Q: What does TASK on r2SCAN geometries give for MgZnO2 (Pmc21) with Al on 6.25% of the Zn sites (1.3×10²¹ cm⁻³) (ordered alloy, periodic array of neutral dopants, at the undoped r2SCAN lattice, no spin-orbit coupling) (remark: not checked against measurements)?
A: The ratio of free-electron concentration to dopant concentration is 1.

Q: What does LAK on r2SCAN geometries give for Se-substituted InSb (F-43m, 3.12% Se occupancy on the Sb site, 4.5×10²⁰ cm⁻³) (ordered neutral dopants, r2SCAN+rVV10 lattice parameters of the pristine host, spin-orbit coupling neglected) (remark: not checked against measurements)?
A: The ratio of free-electron concentration to dopant concentration is 1.

Task: estimate the LAK on r2SCAN geometries result for ZnO (space group P63mc) doped with 2.6×10²¹ cm⁻³ Hf (6.25% of the Zn sublattice) (ordered neutral dopants, r2SCAN lattice parameters of the pristine host, site symmetry 3m, spin-orbit coupling neglected) (remark: not checked against measurements; another form is close in energy, and other methods may prefer it).
Answer: ratio of free-electron concentration to dopant concentration 2

Task: estimate the HSE06 on r2SCAN geometries result for Ta_Ga-doped α-Ga2O3 (R-3c) at 6.25% Ga-site occupancy (2.6×10^21 cm^-3) (neutral dopants arranged periodically, fixed undoped r2SCAN cell, without spin-orbit interaction) (remark: not checked against measurements; one dopant per cell can't show mixed charge states; dopant states pin the Fermi level, so the carrier count is an estimate).
Answer: ratio of free-electron concentration to dopant concentration 0.09

Q: What does LAK on r2SCAN geometries give for In2O3 (Ia-3) with Hf on 1.56% of the In sites (4.8×10²⁰ cm⁻³) (periodic array of neutral dopants, site beside 6 O, at the undoped r2SCAN lattice, site symmetry 2, no spin-orbit coupling) (remark: not checked against measurements; another form is close in energy, and other methods may prefer it)?
A: The ratio of free-electron concentration to dopant concentration is 1.

Task: estimate the HSE06 on r2SCAN geometries result for ZnO (space group P63mc) doped with 1.2×10²¹ cm⁻³ Ce (2.78% of the Zn sublattice) (dopants neutral and periodically arranged, cell fixed at undoped r2SCAN, Wyckoff site symmetry m, no SOC) (remark: not checked against measurements; another form is close in energy, and other methods may prefer it; one dopant per cell can't show mixed charge states).
Answer: ratio of free-electron concentration to dopant concentration 1

Q: What does TASK on r2SCAN geometries give for Si-substituted GaP (F-43m, 1.56% Si occupancy on the Ga site, 3.9×10²⁰ cm⁻³) (neutral dopants arranged periodically, fixed undoped r2SCAN cell, without spin-orbit interaction) (remark: not checked against measurements)?
A: The ratio of free-electron concentration to dopant concentration is 1.